First-principles data

compound, case, method, remark, result
interstitial H₂ in a-InGaZnO with In:Ga:Zn = 2:2:1, mean over sites beside voids, r2SCAN, a learned potential made the glass; not checked against measurements, "lowest single-hop barrier (charge 0, H2 moves to another place) 0.62 eV"
single F-for-O substitution in amorphous-phase InGaZnO₄, mean over 3 sites with 3 In + 1 Zn around the defect's anion, HSE06, a learned potential made the glass; not checked against measurements; a lower hop is often missed; one hop doesn't show how mobile it is; the sites that gave a value needn't be typical, "lowest single-hop barrier (charge +1, F moves to another place) 2.08 eV"
an interstitial N2 molecule in amorphous In-Ga oxide (In:Ga = 1:5), mean over sites beside voids, DD-PBE0, a learned potential made the glass; not checked against measurements; a lower hop is often missed; one hop doesn't show how mobile it is, "lowest single-hop barrier (charge 0, N2 moves to another place) 2.01 eV"
interstitial H in amorphous In-W-Zn oxide (In:W:Zn = 3:1:2), mean over sites, r2SCAN, a learned potential made the glass; not checked against measurements, "lowest single-hop barrier (charge +1, the proton moves to another O) 0.70 eV; lowest single-hop barrier (charge -1, from H on metal to a hydroxyl) 0.95 eV"
interstitial chlorine in amorphous indium gallium zinc oxide (In:Ga:Zn = 2:1:1), mean over sites, DD-PBE0, a learned potential made the glass; not checked against measurements; a lower hop is often missed; one hop doesn't show how mobile it is; the sites that gave a value needn't be typical, "lowest single-hop barrier (charge -1, Cl moves to another place) 1.65 eV"
fluorine substituting for oxygen in amorphous indium gallium oxide with In:Ga = 3:1, mean over sites, DD-PBE0, a learned potential made the glass; not checked against measurements; a lower hop is often missed; one hop doesn't show how mobile it is, "lowest single-hop barrier (charge +1, F moves to another place) 1.74 eV"
O at an interstitial site in amorphous In-Zn oxide (In:Zn = 2:1 at. ratio), mean over sites, r2SCAN, a learned potential made the glass; not checked against measurements; it may sooner change its charge at most sites; a lower hop is often missed, "lowest single-hop barrier (charge -2, the spare oxide ion moves on) 0.96 eV; lowest single-hop barrier (charge 0, the O-O bond passes to another pair of O) 1.00 eV"
interstitial fluorine in amorphous indium gallium zinc oxide (In:Ga:Zn = 1:4:1), mean over sites, HSE06, a learned potential made the glass; not checked against measurements; a lower hop is often missed; one hop doesn't show how mobile it is, "lowest single-hop barrier (charge -1, F moves to another place) 1.11 eV"
fluorine-on-oxygen substitutional defect in amorphous indium-gallium-zinc oxide (In:Ga:Zn molar ratio of 3:2:1), mean over sites, DD-PBE0, a learned potential made the glass; not checked against measurements; a lower hop is often missed; one hop doesn't show how mobile it is, "lowest single-hop barrier (charge +1, F moves to another place) 1.50 eV"
an O vacancy holding two H in amorphous Ga-Zn oxide (Ga:Zn = 1:5), mean over sites, DD-PBE0, a learned potential made the glass; not checked against measurements, "lowest single-hop barrier (charge 0, H moves among the metals) 0.80 eV; lowest single-hop barrier (charge 0, from two H on metals to one H on metal and a hydroxyl) 1.83 eV; lowest single-hop barrier (charge 0, from two H on metals to H2) 2.18 eV"
O vacancy in amorphous In–Ga–Zn–O with a cation ratio In:Ga:Zn of 2:3:1, mean over 3 sites with 2 Ga + 1 Zn around the O site, HSE06, a learned potential made the glass; not checked against measurements, "lowest single-hop barrier (charge +2, the vacancy moves) 0.59 eV"